crystal  case  method  remark  mean effective co-ordination number of neodymium  average Nd bond length [Å]  average net Bader charge per Nd atom [e]  smallest neodymium–neodymium spacing [Å]  nearest oxygen vacancy–neodymium distance [Å]  average bond vector change in regions remote from the dopants [Å]
substrate-free ZrO2 film with a thickness of 6 cation layers, cut parallel to the (100) plane of the polar Pca21 crystal  Ps ∥ c, clean 1×2 surface supercell, 2 Nd_Zr and 1 V_O per 51 Å² cell, placed in the central layers  r2SCAN+rVV10  not checked against measurements; the doped film is only metastable  7.25  2.393  2.16  5.08  2.00  0.10